Computed values

crystal, symmetry, case, functional, remark, heat of formation [eV/atom]
Mg₂ZnS₂Te, "Cmc2₁, orthorhombic", -, r2SCAN, -, -1.23
La₅Se₄S, "I4/mmm, tetragonal", -, r2SCAN, -, -2.29
W2VS4Se2, P3m1, spins ferromagnetic, LDA, doubtful: it includes the strain energy of another functional's geometry, -0.91
Fe₈CoNi, "P3m1, trigonal", -, rMS-RPBEl, doubtful: it includes the strain energy of another functional's geometry, 0.13
AsSbSeTe₂, "R3m, rhombohedral", -, r2SCAN+D3(BJ), -, -0.08
Au₃In₃S₃Te₂Se, "Cm, monoclinic", -, vdW-DF3-opt2, doubtful: it includes the strain energy of another functional's geometry, -0.20
B₄NP₂Sb, "P3m1, trigonal", -, mBEEF, -, 0.15
Ba₂GaNbO₆, "Fm3̄m, cubic", -, RPA@r2SCAN, -, -2.94